CoSi [P213], free-standing 1.24 nm thick (110) film, 24 atomic layers, both faces Si-terminated and cut 0.58 Å above the next Co/Si layer, 300 K, current along [001]
functional: PBEsol on rescaled r²SCAN geometries
remark: not checked against measurements; functionals differ widely on its moments
width-normalised ballistic conductance for a chemical potential shift of -0.2 eV: 4.59 G₀/nm
width-normalised ballistic conductance for a chemical potential shift of -0.1 eV: 4.62 G₀/nm
width-normalised ballistic conductance for a chemical potential shift of +0.1 eV: 4.44 G₀/nm
width-normalised ballistic conductance for a chemical potential shift of +0.2 eV: 3.53 G₀/nm

SiMe3(NEt2) adsorbed on bare Co(0001), intact molecule, surface coverage 0.68 nm^-2
functional: r²SCAN+rVV10
remark: at best metastable, as a reacted form is lower in r2SCAN+rVV10
surface deformation energy: 0.16 eV
ΔE_def of the adsorbate: 0.31 eV
interaction energy (E_int) of the distorted fragments, adsorbate and surface: -1.48 eV
E_ads,nl (nonlocal dispersion part of the adsorption energy): -0.80 eV

[In(H₂O)₆]3+ + C₅H₇O₂- = [In(C₅H₇O₂)(H₂O)₄]2+ + 2 H₂O (aqueous), ligand, in any protonation state: acetylacetonate
functional: ωB97M-V/C-PCM//B3LYP-D4 with no outer waters
remark: the same calculation in ωB97M-V/SMD missed its lab check; a structure keeps a stray imaginary mode
log10 of the association constant at 25 °C: 29.8

amorphous Al2O3 with 7.2 OH per nm², full inhibitor layer of FC6H4NH2 (bound by FC6H4NH2 + OH* → C6H5NF* + H2O), 1.11 nm² cell, 3.6 molecules per nm²
functional: r²SCAN+rVV10
remark: one patch of a glass that a learned potential made; some protons have moved; the full layer is unfavourable at 200 °C and 100 Pa; the slab has a lower form
van der Waals surface coverage: 0.91
maximum pinhole diameter: 1.7 Å
mean thickness of the molecular layer, from the surface to each molecule's top atom: 4.0 Å

(111) surface of silicon with one H atop every top-layer Si atom, etch step (*Si)SiCl3 + Cl2(g) → *SiCl + SiCl4(g) (Cl2 breaking the last Si-Si back bond), lateral cell area of 1.15 nm²
functional: r²SCAN+rVV10
Si-Cl distance at the transition state (a bond that the reaction forms, shorter of two): 2.76 Å
Si-Cl distance at the transition state (a bond that the reaction forms, longer of two): 4.18 Å
Cl–Cl distance at the saddle point, bond broken by the reaction: 2.21 Å
Si–Si distance at the saddle point, bond broken by the reaction: 2.62 Å
lower bound on the imaginary frequency of the transition state: 86 cm^-1

low-density a-InGaZnO₄ (ρ = 4.75 g/cm³), O atom (neighbours Ga at 1.85 Å (which has 4 O), Zn at 2.01 Å (3 O), In at 2.06 Å (4 O)), melt-quench model no. 2, without defects, 1 eV smearing, energy calibration from the experimental ZnO peak position
functional: r²SCAN with half a core hole
remark: not checked against measurements; a learned potential made the glass
absolute height of the 1st of 2 peaks in the oxygen K-edge absorption spectrum: 1.02 Mb
peak absorption cross section at the oxygen K edge (2nd peak out of 2): 1.09 Mb

[Fe(H₂O)₆]³⁺(aq) + C₆H₅O⁻(aq) ⇌ [Fe(C₆H₅O)(H₂O)₅]²⁺(aq) + H₂O, ligand, in any protonation state: phenolate
functional: LC-ωPBE-D3(BJ)/SMD//B3LYP-D4 with no outer waters
remark: the same calculation in ωB97M-V/SMD missed its lab check; the method's mean absolute error on like measurements is 8.8 log units; a ligand is largely a radical, so the oxidation state is only formal
log10 of the association constant at 25 °C: 24.5

amorphous Ga-Zn oxide (Ga:Zn = 5:1), O atom (bonded to 3 Ga; 3.63 Å from the defect) at an O vacancy (charge 0; the missing O was bonded to 3 Ga; nearest metals Ga at 1.5 Å, Ga at 1.9 Å, Ga at 2.5 Å, Ga at 3.1 Å and Ga at 3.5 Å)
functional: LAK on r²SCAN geometries
remark: such values missed their lab check; a learned potential made the glass
¹⁷O QCC (C_Q): 4.93 MHz

SiMe3(NMe2) adsorbed on Ir(111), with a quarter layer of O in fcc hollows (2×2), intact molecule, surface coverage 0.98 nm^-2
functional: rev-vdW-DF2
remark: not checked against measurements; at best metastable, as a reacted form is lower in r2SCAN+rVV10
adsorption energy (negative if bound): -1.17 eV

the third transition state in the aqueous cleavage of the Si-N bond of Si(NH2)3-NHSi(OH)3 (a cluster model of silicon nitride) by HF with H3O⁺, 3 further explicit waters, etchant at 1 mol/L, its parts already together, associative path; at this point: H transfer
functional: ωB97M-V/SMD//B3LYP-D4
Wiberg index of the scissile Si–N bond to the leaving group: 0.68
intrinsic atomic orbital (IAO) charge on the Si center: 1.77 e
IAO partial charge of the leaving nitrogen atom: -1.21 e

cubic boron arsenide [F4̄3m], substitutional sulfur on the arsenic site (S_As), charge state +1, free-carrier scattering neglected
functional: r²SCAN + T-matrix and Boltzmann transport
remark: this method missed its lab check on dopants that give free carriers
lattice thermal conductivity at 300 K for a defect concentration of 1 × 10¹⁷ cm⁻³: 1440 W/(m K)
κ_L at 300 K with 1 × 10¹⁸ defects/cm³: 1310 W/(m K)
κ_ph (T = 300 K, n_def = 1 × 10¹⁹ cm⁻³): 774 W/(m K)
300 K lattice thermal conductivity at a defect density of 1E20 cm-3: 255 W/(m K)
phonon heat conductivity for 1 × 10²¹ defects per cubic centimeter at 300 K: 94.3 W/(m K)

gas-phase reaction Al(CH3CH(CH2)CH3)2Cl → Al(CH3CH(CH2)CH3)(CH3)Cl + CH3CHCH2
functional: RPBE//PBE0-D3(BJ)
remark: the same calculation in ωB97M-V missed its lab check on main-group barriers
enthalpy barrier at 298 K for one step: 134.7 kJ mol⁻¹

gaseous InH2(OH)⁺, doublet, cation of: dihydrido(hydroxo)indium
functional: ωB97X-D3(BJ)
zero-point energy: 0.631 eV
harmonic wavenumber of the lowest-frequency vibration: 226 cm^-1
highest vibrational frequency in the harmonic approximation: 3678 cm^-1

clean (100)-oriented TiN surface, reaction C4H9S* → C4H9* + S* at a full inhibitor layer of butanethiol (bound by BuSH → C4H9S* + ½ H2; 5.6 per nm²), lateral cell area: 1.78 nm²
functional: r²SCAN+rVV10
Bader charge of the reacting Ti atom at the transition state: 1.92 e
Bader charge of the reacting C atom at the transition state: -0.34 e
Bader charge of the reacting S atom at the transition state: -0.76 e

a-WO₃ with 4.1 OH/nm² (W native oxide model), tricarbonyl(trimethylenemethane)ruthenium adsorbed on a full inhibitor layer of acetic acid (bound by AcOH + OH* → C2H3O2* + H2O; 3.4 per nm²), lateral cell area: 1.46 nm²
functional: r²SCAN+rVV10
remark: not checked against measurements; one patch of a glass that a learned potential made
molecular adsorption energy (negative if bound): -0.78 eV

gas-phase reaction Mn(iPr-fmd)2 → Mn(iPr-fmd) + iPr-fmd, iPr-fmd: N,N'-diisopropylformamidinato
functional: a collision-limit estimate on ωB97M-V//PBE0-D3(BJ)
remark: not checked against measurements
upper bound on log10(k∞/s⁻¹) at 200 °C: -23.8
upper bound on log10(k∞/s⁻¹) at 300 °C: -15.9
upper bound on log10(k∞/s⁻¹) at 400 °C: -10.4